monolayer Bi2Se3 on Sb(0001) | r2SCAN+rVV10 | work per unit area to rigidly separate the interface 0.263 J m⁻² | interlayer spacing at the contact 3.254 Å | WF of the contact 4.226 eV | VL shift on addition of the two-dimensional layer 0.445 eV
tetragonal Ti5Se4(110)/rock-salt KH(100) | r2SCAN+rVV10 | shortest interfacial contact distance 1.86 Å | dipole-induced potential shift at the interface 2.03 eV
crystalline Ta3Pt gate on ZrO2, interfacial oxygen 2 nm⁻² | r²SCAN (remark: a learned potential made the glass) | Φ_m of the separated electrode 4.851 eV | unrelaxed W_ad 3.991 J m⁻²
tetragonal CuInSe2(101)/tetragonal AgInS2(101) | r2SCAN+rVV10 | ideal work of separation 1.24 J m⁻² | shortest interfacial contact distance 2.28 Å | dipole-induced energy shift at the interface -0.22 eV
β-SiB3(010)/orthorhombic ZnSb(010) | r2SCAN+rVV10 | work of separation W_sep 1.39 J m⁻² | shortest interfacial contact distance 2.23 Å | dipole-induced potential shift at the interface 0.22 eV
AlCr gate on HfSiO4 | r2SCAN with HSE06 band edges (remark: a learned potential made the glass; doubtful) | Schottky barrier to the valence band 4.907 eV
β-Al0.25In0.25Ga1.5O3/β-Ga2O3 on β-Ga2O3(001) | a dielectric-dependent hybrid+SOC | conduction band offset E_c(β-Ga2O3) − E_c(β-Al0.25In0.25Ga1.5O3) -0.003 eV | theoretical band gap E_g of β-Al0.25In0.25Ga1.5O3 5.036 eV | theoretical band gap E_g of β-Ga2O3 5.041 eV
Pb gate on HfO2 | r²SCAN (remark: a learned potential made the glass; this method failed a lab check: effective work function on HfO₂) | effective gate work function φ_m,eff 4.118 eV
chalcopyrite CuInTe2(001)/γ-AgI(100), coincidence cell 2 | r2SCAN+rVV10 (remark: not checked against measurements) | valence band offset E_v(CuInTe2) − E_v(AgI) 0.53 eV | conduction band offset E_c(CuInTe2) − E_c(AgI) -0.74 eV
trigonal Pr2O3(0001)/hexagonal ZnS(0001)A [4H polytype] | r2SCAN+rVV10 | work of separation W_sep 0.97 J m⁻² | shortest interfacial contact distance 2.01 Å | dipole-induced potential shift at the interface -1.56 eV
orthorhombic La2TiO5(001)/rhombohedral NdAlO3(10-14) | r2SCAN+rVV10 with HSE06 band edges (remark: 4f levels left out) | valence band offset E_v(La2TiO5) − E_v(NdAlO3) 0.35 eV | conduction band offset E_c(La2TiO5) − E_c(NdAlO3) -0.23 eV
fluorite-type NiSi2(110)/α-NdB3O6(10-1) | r2SCAN+rVV10 | shortest interfacial contact distance 2.74 Å | dipole-induced potential shift at the interface 0.31 eV
interface of LaAlO3 with LaGa0.5Al0.5O3 grown on LaGa0.5Al0.5O3(001) | a dielectric-dependent hybrid+SOC (remark: this method failed a lab check: barrier for electrons) | conduction band offset E_c(LaGa0.5Al0.5O3) − E_c(LaAlO3) 0.556 eV
Ni2Si on Si(001), with segregated Ag | r²SCAN | interfacial energy per unit area (γ_int) 1.17 J m⁻²
Ta2AlC on AlGaAs2(110) | r²SCAN | interfacial energy per unit area (γ_int) 0.62 J m⁻²
Ca on H-terminated diamond(111) | r²SCAN | interfacial energy per unit area (γ_int) -0.46 J m⁻²
La2Ni3 contact on Si(110) | r²SCAN | interfacial energy per unit area (γ_int) -1.44 J m⁻²
orthorhombic Hf3AlN(010)/fcc Co(111) | r2SCAN+rVV10 | work of separation W_sep 4.57 J m⁻² | shortest interfacial contact distance 2.49 Å | work function difference (Hf3AlN minus Co) -0.87 eV
cubic C(111)/fergusonite PrNbO4(010) | r2SCAN+rVV10 with HSE06 band edges (remark: 4f levels left out) | valence band offset E_v(C) − E_v(PrNbO4) 2.62 eV | conduction band offset E_c(C) − E_c(PrNbO4) 2.68 eV
crystalline MoNi gate on Al2O3, interfacial oxygen 2 nm⁻² | r2SCAN with HSE06 band edges (remark: a learned potential made the glass; doubtful) | Schottky barrier to the valence band 3.954 eV
Ho0.8Mg0.2O1.4/InGaP2 stack | r2SCAN with hybrid band edges (remark: a learned potential made the glass; this method failed its lab check; 4f levels left out) | conduction band offset E_c(Ho0.8Mg0.2O1.4) − E_c(InGaP2) 1.529 eV | valence band offset E_v(InGaP2) − E_v(Ho0.8Mg0.2O1.4) 2.268 eV
Al0.375Ga0.625N/Al0.5Ga0.5N on GaN(0001) | HSE06+SOC | conduction band offset E_c(Al0.5Ga0.5N) − E_c(Al0.375Ga0.625N) 0.164 eV | theoretical band gap E_g of Al0.375Ga0.625N 3.881 eV | theoretical band gap E_g of Al0.5Ga0.5N 4.121 eV
Pm-3m CoAl(110) on Fm-3m Ba2MgWO6(110) | r2SCAN+rVV10 (remark: this method failed a lab check: work of separation) | work of separation W_sep 1.41 J m⁻²
orthorhombic SrN6(113)/cubic InAs(110) | r2SCAN+rVV10 | work of separation W_sep 0.38 J m⁻² | shortest interfacial contact distance 2.45 Å | dipole-induced potential shift at the interface -0.88 eV